Computed values

Ti2AgSn (space group P4/mmm)
functional: DFT (r2SCAN)
mean Bader charge on titanium atoms: 1.02 e
mean Bader charge on silver atoms: -1.14 e
mean Bader charge on tin atoms: -0.90 e

CsTl2VCl6 (space group R-3, No. 148)
functional: r2SCAN+U+rVV10
magnetic polarization J: 0.075 T